Simulation summary

r2SCAN+rVV10 predicts that orthorhombic Na3NiGe3 in Cmcm (wavelength: 633, thickness: 10) has a lowest plasma energy E_p over electric-field directions of 0.74 eV, an E_p,mid/E_p,max of the three principal plasma energies of 0.21, an optical reflectance for 633 nm light of 45 %, a plasmonic figure of merit −ε′/ε″ at 633 nm of 0.00, a L* colour parameter of 70 and a CIE a* of 1. r2SCAN with spin-orbit coupling predicts that orthorhombic ordered Ag2Se0.5S0.5 in Amm2 has a VB-edge spin splitting Δ_v from r2SCAN of 0.000 meV, a valence-band-edge Rashba constant calculated with r²SCAN of 0.12 eV Å, a fraction of the valence-band-edge spin texture along a single axis (r2SCAN) of 100 %, an overall uniaxial spin fraction at the valence band maximum in r²SCAN of 100 % and a r2SCAN spin splitting at the conduction band minimum of 1 meV. DFT-PBEsol predicts that rhombohedral Na3SbSeS3 in R3m (remark: without LO-TO splitting) has a top zone-centre optical mode of 367 cm-1. DD-r2SCANH with spin-orbit coupling predicts that scheelite-type silver(I) perrhenate has a calculated electronic band gap of 4.4 eV.